trigonal WZrSe3Te [P-3m1, #164], In substituting for Zr, 16.7% In doping
functional: DFT-LDA
electronic density of states near the Fermi level (within about 0.4 eV): 0.275 states/eV per atom

gersdorffite-P213 (NiAsS), neutral S vacancy, supercell of 24 atoms
functional: BEEF-vdW
electronic density of states near the Fermi level (within about 0.4 eV): 0.500 states/eV per atom

Ca2Au4AgGa3 [P-4m2], neutral Ga vacancy (8-fold site), 30-atom cell
functional: r2SCAN meta-GGA
electronic density of states near the Fermi level (within about 0.4 eV): 0.376 states/eV per atom

monoclinic Pt3TeS2Se3 [Cm, #8]
functional: r2SCAN meta-GGA
electronic density of states near the Fermi level (within about 0.4 eV): 0.196 states/eV per atom

orthorhombic Sr3Ca3V4O14 [Cmmm, #65]
functional: HSE06 hybrid DFT
electronic density of states near the Fermi level (within about 0.4 eV): 0.229 states/eV per atom

Y3NiZn2Al3 [P-62m], neutral He interstitial, 27-atom cell
functional: DFT-LDA
electronic density of states near the Fermi level (within about 0.4 eV): 0.614 states/eV per atom

Zr3AlO [Cmcm], neutral Al interstitial, 30-atom cell
functional: EV93
electronic density of states near the Fermi level (within about 0.4 eV): 0.596 states/eV per atom

tetragonal SrCa2Au [P4/mmm, #123]
functional: DFT-LDA
electronic density of states near the Fermi level (within about 0.4 eV): 0.902 states/eV per atom

PtAg3 [I4/mmm], Cu substituting for Ag (site 1 of 2), 1 in 24
functional: r2SCAN+D3(BJ)-ATM
electronic density of states near the Fermi level (within about 0.4 eV): 0.267 states/eV per atom

tetragonal Ca2Pt3PdZn4 [P-4m2, #115], Au substituting for Zn (site 2 of 3), site fraction 1/16
functional: HSE06 hybrid DFT
electronic density of states near the Fermi level (within about 0.4 eV): 0.251 states/eV per atom

rhombohedral Ta2PtAl3 [R-3m, #166], neutral Pt-on-Al antisite, supercell of 24 atoms
functional: HISS
electronic density of states near the Fermi level (within about 0.4 eV): 0.401 states/eV per atom

WAl5 [P6322], Ge substituting for Al (site 1 of 3), 1 in 40
functional: HSE12s
electronic density of states near the Fermi level (within about 0.4 eV): 0.168 states/eV per atom

tetragonal SrRuCoAs2 [I-4m2, #119], Ba substituting for Sr, site fraction 1/5
functional: SCAN+rVV10
electronic density of states near the Fermi level (within about 0.4 eV): 0.405 states/eV per atom

monoclinic Ge3C4 [Cm, #8], Si substituting for Ge (site 4 of 6), site fraction 1/18
functional: HSE12s
electronic density of states near the Fermi level (within about 0.4 eV): 0.130 states/eV per atom

triclinic Zr6RuS [P-1, #2]
functional: DFT (PBEsol)
electronic density of states near the Fermi level (within about 0.4 eV): 0.763 states/eV per atom

monoclinic Y4ScSe7 [Cm, #8]
functional: r2SCAN+SOC
electronic density of states near the Fermi level (within about 0.4 eV): 0.221 states/eV per atom